[rev-vdW-DF2//r2SCAN+rVV10] Si(100) slab with Br surface coverage of 6.8 atoms per square nanometre, built from the bare p(2×2) surface with buckled dimers, removal of one surface atom as SiBr(g), 1.18 nm² cell (remark: not checked against measurements; an upper bound): removal energy at the easiest site found, with any ligands taken from the surface = 5.69 eV